Simulation summary

| compound | symmetry | case | theory | remark | A_iso(²⁵Mg) [MHz] | anisotropic ²⁵Mg hyperfine coupling constant b (A∥ = a + 2b) [MHz] |
|---|---|---|---|---|---|---|
| MgO | Fm-3m | Re on Mg's site, charge +2, spin 3/2, about Oh symmetry, nucleus: Mg with 6 O at 2.05 to 2.15 Å, 3.04 Å from the atom with the most spin, mean of 12 alike | r2SCAN on HSE06 geometries | the isotropic part lacks core polarization | -0.59 | -0.15 |